Computed values

4H-SiC in P63mc, Rh on C's site, 4H polytype, quasi-cubic (k) C site, charge -1, Rh relaxed off the site, no free-carrier scattering, averaged over directions / PBEsol (partly with r²SCAN force constants) + T-matrix and Boltzmann transport (remark: the same calculation in r2SCAN missed its lab check on dopants that give free carriers; the defect's scattering is probably a little low; from a small supercell, whose images affect the defect strongly) / concentration of defects at which the phonon thermal conductivity at room temperature falls by 10%: 8.7e+17 cm^-3 / concentration of defects at which the phonon thermal conductivity at room temperature falls by 50%: 2.8e+19 cm^-3
polar Pca2₁ ZrO$_2$ containing Nd on 6.25% of cation sites together with compensating O-site vacancies on 1.56% of O sites, biaxially strained (0%) (111) film, single Zr$_{30}$Nd$_2$O$_{63}$ SQS, coherent polarization reversal through the tetragonal structure / DFT (PBEsol) (remark: the same calculation in r2SCAN+rVV10 missed its lab check; real films switch at far lower fields) / E$_c$ (intrinsic, max. path slope, forward): 7.0 MV/cm / backward-switching intrinsic E$_c$, from the steepest gradient of the energy–polarization path: 10.6 MV/cm
Ga$_2$O$_3$ (amorphous), Ga atom (with a share of the trapped electrons; neighbours O at 1.89, 1.92 and 2.08 Å; nearest metal Ga at 2.54 Å; 1.28 Å from the defect) at an O vacancy with one H 2.9 Å away (charge -1; as H on metal; the missing O was bonded to 3 Ga; the metals nearest to the vacant site are Ga at 1.3 Å, Ga at 1.6 Å, Ga at 2.6 Å, Ga at 3.5 Å and Ga at 3.5 Å) / r2SCAN meta-GGA (remark: such values missed their lab check; a learned potential made the glass; metals trap two of the electrons) / C_Q(⁷¹Ga): -33.3 MHz / η$_Q$: 0.76
Mg$_3$CdTe$_4$ in No. 215, W substitutional on Cd, atomically ordered alloy / r²SCAN+rVV10 with HSE06 band edges (remark: spin-orbit coupling matters here, and is left out; less sure for a partly filled d or f shell; the host's gap may be too narrow) / double donor level (2+/1+) above E$_v$: 0.99 eV / double donor level (2+/1+) below E$_c$: 1.76 eV / transition level (1+/1-) above E$_v$: 2.05 eV / transition level (1+/1-) below E$_c$: 0.71 eV